With rev-vdW-DF2, we obtain for NiAs-type PdTe a D(E) averaged from about 0.2 eV below to about 0.2 eV above EF of 0.505 states/eV per atom and a mean Fermi velocity ⟨vF⟩ of 5.746 10⁵ m/s.